Computed values

We ran r²SCAN-L on ZnAuMg2Ba (I4mm) (remark: doubtful: it includes the strain energy of another functional's geometry) and found that its E_f is -0.4 eV atom⁻¹.

When InSeS (C2/m) is calculated with DFT (LDA), the computed band-gap energy is 0.4 eV.

We ran DFT (r2SCAN) on In2AuAg (P21/c) (superlattice period 2 + 2) and found that its cell volume per atom is 21 Å³/atom.

We ran DFT (LDA) on TiHfO (P2/m) (superlattice period 1 + 1) and found that its density of electronic states g(E) within roughly 0.4 eV on either side of the Fermi level is 0.380 states/eV per atom.